formula & space group & case & method & remark & result \\
\hline
Ba$_2$BiTaO$_6$ & P4/mmm, #123 & pressurized to 2.5 GPa & r2SCAN meta-GGA & - & density of states within about 0.2 eV of the Fermi level 0.095 states/eV per atom \\
Ta$_2$AsP & Imm2, #44 & biaxially strained by -3% in the (001) plane, cell otherwise fixed & RPBE & - & density of states within about 0.2 eV of the Fermi level 0.121 states/eV per atom \\
Fe$_7$Pd & Cmmm, #65 & - & optB88-vdW & - & density of states within about 0.2 eV of the Fermi level 0.912 states/eV per atom; spin polarisation near the Fermi level 4.90 %; largest spin moment on one atom 2.666 μB \\
La$_3$Tl & Pm$\bar{3}$m, #221 & biaxially strained by +1.5% in the (001) plane, cell otherwise fixed & DFT (PBEsol) & - & density of states within about 0.2 eV of the Fermi level 1.417 states/eV per atom; energy relative to the unstrained cell 4.090 meV/atom; mean in-plane stress, positive in tension 1.354 GPa \\
HfTiNb$_2$Si$_4$ & Pmmm, #47 & - & rev-vdW-DF2 & - & density of states within about 0.2 eV of the Fermi level 0.521 states/eV per atom \\
CdIn2SnSb4 & Cm & +1.5% biaxial strain in the (001) plane & DFT-LDA & doubtful & density of states within about 0.2 eV of the Fermi level 0.061 states/eV per atom \\
AgMgSb & P4/nmm & on the lattice of KMgSb & DFT (PBEsol) & doubtful & density of states within about 0.2 eV of the Fermi level 0.202 states/eV per atom \\
Cu2InAl3 & Fmm2 & - & DFT (PBEsol) & - & density of states within about 0.2 eV of the Fermi level 0.349 states/eV per atom \\
TiMo & Cmmm, #65 & strained +3.38% in shear between [100] and [010] & WC & - & density of states within about 0.2 eV of the Fermi level 1.139 states/eV per atom; mean Fermi velocity 4.620 10⁵ m/s \\
In2O & Pn-3m & - & DFT (PBEsol) & - & density of states within about 0.2 eV of the Fermi level 0.513 states/eV per atom; elastic constant C11 75.46 GPa; elastic constant C12 47.90 GPa; elastic constant C44 -8.54 GPa \\
TaNbC$_2$ & P4/mmm, #123 & - & r2SCAN meta-GGA & - & density of states within about 0.2 eV of the Fermi level 0.328 states/eV per atom; mean Fermi velocity 8.856 10⁵ m/s; shear modulus (Hill average) 204.6 GPa; Young's modulus (Hill average) 507.4 GPa; elastic constant C11 579.4 GPa; elastic constant C12 229.2 GPa \\
PbGe9 & Imm2 & - & DFT (PBE) & doubtful & density of states within about 0.2 eV of the Fermi level 0.075 states/eV per atom \\